Simulation summary

Formula  Space group  Method  G-modulus [GPa]  Young's modulus (Y) [GPa]  Poisson ratio (ν)  D_calc [g/cc]  Modulus of hydrostatic compression [GPa]  Universal anisotropy  observed
MnAlGe  Cm  r²SCAN  67.5  159  0.18  6.02  80.4  1.2  MnAlGe (tetragonal, P4/nmm): density 5.65 g/cm³
Li3AuO3  P42/mnm  r²SCAN  35.4  93.0  0.31  5.98  82.2  0.20  density 5.93 g/cm³ (powder, from unit cell)